DFT results

According to DFT (r2SCAN), an O vacancy with added H and OH near the interface of nitrided SiO2 on the polar faces of 4H-SiC (0.9 Å into the amorphous SiO2 from interface 1, the Si face, (0001), of 4H-SiC against nitrided SiO2) (remark: one site in one model; a lower structure may be missing; not checked against measurements) has a binding energy (positive if bound) relative to a free H atom and a free OH radical (charge +2 before and after) of 8.90 eV, a binding energy (positive if bound) relative to a free H atom and a free OH radical (charge 0 before and after) of 7.44 eV, a binding energy (positive if bound) relative to a free H atom and a free OH radical (Fermi level at the VBM of 4H-SiC) of 8.65 eV, a binding energy (positive if bound) relative to a free H atom and a free OH radical (Fermi level at mid-gap of 4H-SiC) of 7.44 eV and a binding energy (positive if bound) relative to a free H atom and a free OH radical (Fermi level at the CBM of 4H-SiC) of 7.44 eV.